Computed values

- monoclinic Sr2SiF8 (space group #12): r²SCAN band gap pressure coefficient 70.1 meV/GPa, theoretical change in band gap per unit volumetric strain -4.43 eV, theoretical derivative of the smallest direct gap with respect to ln V -4.43 eV, bulk modulus 63.1 GPa
- monoclinic AuSbTe (space group #15): r2SCAN+rVV10 band gap pressure coefficient -168 meV/GPa, theoretical change in band gap per unit volumetric strain 5.84 eV, theoretical derivative of the smallest direct gap with respect to ln V 1.82 eV, bulk modulus 34.7 GPa
- cubic ordered Cd0.75Zn0.25O (space group #215): r²SCAN band gap pressure coefficient -0.4 meV/GPa, theoretical change in band gap per unit volumetric strain 0.05 eV, theoretical derivative of the smallest direct gap with respect to ln V 0.05 eV, bulk modulus 117 GPa
- monoclinic potassium dinitramide (KN3O4) (space group #14): r²SCAN band gap pressure coefficient -13.8 meV/GPa, theoretical change in band gap per unit volumetric strain 0.25 eV, theoretical derivative of the smallest direct gap with respect to ln V 0.28 eV, bulk modulus 18.2 GPa
- monoclinic PdTaF6 (space group #12): r2SCAN+rVV10 band gap pressure coefficient -28.5 meV/GPa, theoretical change in band gap per unit volumetric strain 0.62 eV, theoretical derivative of the smallest direct gap with respect to ln V 0.48 eV, logarithmic volume derivative of the magnetic moment 0.08, bulk modulus 21.9 GPa
- Li2Ca2Si5O13 (space group P-1): r²SCAN band gap pressure coefficient 46.8 meV/GPa, theoretical change in band gap per unit volumetric strain -3.75 eV, theoretical derivative of the smallest direct gap with respect to ln V -3.89 eV, bulk modulus 80.1 GPa
- C20H24N2 (space group P-1): r2SCAN+rVV10 band gap pressure coefficient -100 meV/GPa, theoretical change in band gap per unit volumetric strain 0.96 eV, theoretical derivative of the smallest direct gap with respect to ln V 0.83 eV, bulk modulus 9.6 GPa
- SrCa4Se5 (space group C2/m): r2SCAN+rVV10 band gap pressure coefficient -45.5 meV/GPa, theoretical change in band gap per unit volumetric strain 2.37 eV, theoretical derivative of the smallest direct gap with respect to ln V 1.43 eV, bulk modulus 52.2 GPa
- LuBi2O4Br (space group P4/mmm): r²SCAN band gap pressure coefficient -34.8 meV/GPa, theoretical change in band gap per unit volumetric strain 2.39 eV, theoretical derivative of the smallest direct gap with respect to ln V 1.81 eV, bulk modulus 68.6 GPa
- tetragonal MgAl2SiN4 (space group #121): r²SCAN band gap pressure coefficient 3.4 meV/GPa, theoretical change in band gap per unit volumetric strain -0.69 eV, theoretical derivative of the smallest direct gap with respect to ln V -0.31 eV, bulk modulus 202 GPa
- monoclinic Cu2CoF6 (space group #12): r2SCAN+U band gap pressure coefficient -20.5 meV/GPa, theoretical change in band gap per unit volumetric strain 1.24 eV, theoretical derivative of the smallest direct gap with respect to ln V 1.56 eV, logarithmic volume derivative of the magnetic moment 0.00, bulk modulus 60.3 GPa
- monoclinic RbBS3 (space group #14): r²SCAN band gap pressure coefficient -4.8 meV/GPa, theoretical change in band gap per unit volumetric strain 0.08 eV, theoretical derivative of the smallest direct gap with respect to ln V -0.51 eV, bulk modulus 16.9 GPa
- triclinic Sc2Te2S2O13 (space group #2): r²SCAN band gap pressure coefficient -48.1 meV/GPa, theoretical change in band gap per unit volumetric strain 1.88 eV, theoretical derivative of the smallest direct gap with respect to ln V 1.67 eV, bulk modulus 39.2 GPa
- monoclinic vanadyl molybdate (VMoO5) (space group #8): r2SCAN+U band gap pressure coefficient -6.7 meV/GPa, theoretical change in band gap per unit volumetric strain 0.47 eV, theoretical derivative of the smallest direct gap with respect to ln V 1.95 eV, logarithmic volume derivative of the magnetic moment 0.43, bulk modulus 69.2 GPa
- tetragonal K2Sc2As2O (space group #139): r²SCAN band gap pressure coefficient -15.1 meV/GPa, theoretical change in band gap per unit volumetric strain 0.55 eV, theoretical derivative of the smallest direct gap with respect to ln V 1.03 eV, bulk modulus 36.7 GPa
- orthorhombic rubidium triborate (RbB3O5) (space group #19): r²SCAN band gap pressure coefficient 320 meV/GPa, theoretical change in band gap per unit volumetric strain -6.45 eV, theoretical derivative of the smallest direct gap with respect to ln V -6.45 eV, bulk modulus 20.2 GPa
- orthorhombic CsGd2Ag3Se5 (space group #63): r2SCAN+rVV10 band gap pressure coefficient 10.8 meV/GPa, theoretical change in band gap per unit volumetric strain -0.52 eV, theoretical derivative of the smallest direct gap with respect to ln V -0.52 eV, logarithmic volume derivative of the magnetic moment 0.01, bulk modulus 47.8 GPa
- rhombohedral MoTeSe (space group #160): r2SCAN+rVV10 band gap pressure coefficient -85.6 meV/GPa, theoretical change in band gap per unit volumetric strain 3.10 eV, theoretical derivative of the smallest direct gap with respect to ln V -1.02 eV, bulk modulus 36.2 GPa
- monoclinic C4H10Cu2I2N2 (space group #15): r2SCAN+rVV10 band gap pressure coefficient -4.9 meV/GPa, theoretical change in band gap per unit volumetric strain 0.07 eV, theoretical derivative of the smallest direct gap with respect to ln V 0.07 eV, bulk modulus 13.9 GPa
- triclinic sodium orthotitanate (Na4TiO4) (space group #2): r²SCAN band gap pressure coefficient 62.4 meV/GPa, theoretical change in band gap per unit volumetric strain -3.60 eV, theoretical derivative of the smallest direct gap with respect to ln V -3.66 eV, bulk modulus 57.8 GPa
- orthorhombic SrSn2Se4 (space group #23): r2SCAN+rVV10 band gap pressure coefficient -78.6 meV/GPa, theoretical change in band gap per unit volumetric strain 1.93 eV, theoretical derivative of the smallest direct gap with respect to ln V 0.60 eV, bulk modulus 24.6 GPa
- Ba2TeS (space group R-3m): r2SCAN+rVV10 band gap pressure coefficient -54.1 meV/GPa, theoretical change in band gap per unit volumetric strain 2.08 eV, theoretical derivative of the smallest direct gap with respect to ln V 2.08 eV, bulk modulus 38.5 GPa
- cubic Sr2MnHfO6 (space group #225): r2SCAN+U band gap pressure coefficient 44.2 meV/GPa, theoretical change in band gap per unit volumetric strain -8.10 eV, theoretical derivative of the smallest direct gap with respect to ln V -8.10 eV, logarithmic volume derivative of the magnetic moment 0.47, bulk modulus 183 GPa
- SrGa2As2 (space group P2/m): r²SCAN band gap pressure coefficient 52.1 meV/GPa, theoretical change in band gap per unit volumetric strain -2.95 eV, theoretical derivative of the smallest direct gap with respect to ln V -2.95 eV, bulk modulus 56.6 GPa
- monoclinic Pb3(SeO3)2I2 (space group #15): r²SCAN band gap pressure coefficient -125 meV/GPa, theoretical change in band gap per unit volumetric strain 2.24 eV, theoretical derivative of the smallest direct gap with respect to ln V 1.91 eV, bulk modulus 17.9 GPa
- wadeite-type Rb2SnSi3O9: r²SCAN band gap pressure coefficient 84.3 meV/GPa, theoretical change in band gap per unit volumetric strain -6.67 eV, theoretical derivative of the smallest direct gap with respect to ln V -5.93 eV, bulk modulus 79.1 GPa
- lithiowodginite (LiTa3O8): r²SCAN band gap pressure coefficient 8.5 meV/GPa, theoretical change in band gap per unit volumetric strain -1.01 eV, theoretical derivative of the smallest direct gap with respect to ln V -1.04 eV, bulk modulus 119 GPa
- triclinic C10H12O3N2 (space group #1): r2SCAN+rVV10 band gap pressure coefficient -56.7 meV/GPa, theoretical change in band gap per unit volumetric strain 0.62 eV, theoretical derivative of the smallest direct gap with respect to ln V 0.86 eV, bulk modulus 10.9 GPa
- triclinic Tm2Cu(SO4)2(TeO3)2 (space group #2): r²SCAN (remark: 4f levels left out; 4f moments left out) band gap pressure coefficient 36.2 meV/GPa, theoretical change in band gap per unit volumetric strain -2.22 eV, theoretical derivative of the smallest direct gap with respect to ln V -2.11 eV, logarithmic volume derivative of the magnetic moment -0.10, bulk modulus 61.3 GPa
- CoGaTeO6 (space group C2/c): r2SCAN+U band gap pressure coefficient 14.9 meV/GPa, theoretical change in band gap per unit volumetric strain -2.67 eV, theoretical derivative of the smallest direct gap with respect to ln V -2.67 eV, logarithmic volume derivative of the magnetic moment -0.03, bulk modulus 179 GPa
- triclinic C14H32I4P2Se2 (space group #2): r2SCAN+rVV10 band gap pressure coefficient -115 meV/GPa, theoretical change in band gap per unit volumetric strain 1.19 eV, theoretical derivative of the smallest direct gap with respect to ln V 1.13 eV, bulk modulus 10.3 GPa
- orthorhombic BaCu2ZrS4 (space group #23): r²SCAN band gap pressure coefficient -120 meV/GPa, theoretical change in band gap per unit volumetric strain 3.88 eV, theoretical derivative of the smallest direct gap with respect to ln V 2.25 eV, bulk modulus 32.5 GPa